Computed values

Crystal & Symmetry & Theory & Remark & Result \\
\hline
neodymium neptunium oxide (Nd6NpO12) & No. 148 & r2SCAN meta-GGA & without scattering by spins & r2SCAN-BTE κl ∥ a at 300 K 4.39 W m-1 K-1; lattice thermal conductivity along the b axis at 300 K (BTE, r2SCAN) 4.39 W m-1 K-1; c-axis κ_lat at 300 K from first-principles Boltzmann transport (r²SCAN) 5.53 W m-1 K-1; lattice contribution to the thermal conductivity at 300 K (directional average, single isotope per element, r2SCAN + BTE) 4.79 W m-1 K-1; maximum directional lattice thermal conductivity at 300 K from the Boltzmann transport equation with r2SCAN 5.53 W m-1 K-1 \\
Ca2BiO2(AsO4) & No. 36 & r2SCAN+rVV10 & - & r2SCAN-BTE κl ∥ a at 300 K 2.03 W m-1 K-1; lattice thermal conductivity along the b axis at 300 K (BTE, r2SCAN) 1.31 W m-1 K-1; c-axis κ_lat at 300 K from first-principles Boltzmann transport (r²SCAN) 2.87 W m-1 K-1; cutoff MFP giving half of the total lattice thermal conductivity at 300 K by the BTE with the r2SCAN meta-GGA 22.3 nm; lattice contribution to the thermal conductivity at 300 K (directional average, single isotope per element, r2SCAN + BTE) 2.07 W m-1 K-1; four-phonon (4ph) share of scattering among the phonons responsible for heat transport at 300 K from the Peierls–Boltzmann equation in r2SCAN 9.8 % \\